Computed values

At the r2SCAN level, a dilute solid solution of silicon in titanium molybdenum nitride TiMoN2 (Pmmn, no. 59) shows a ΔH_sol(Si on N site) of 5.15 eV, a solution energy of Si on the N site at saturation of 6.82 eV and a Si_N defect relaxation volume ΔV_rel of 11.7 Å3. At the r2SCAN level, a dilute solid solution of silicon in Ti3GeN2 (P63/mmc, no. 194) shows a ΔH_sol(Si on N site) of 3.43 eV, a solution energy of Si on the N site at saturation of 3.63 eV and a Si_N defect relaxation volume ΔV_rel of 14.6 Å3.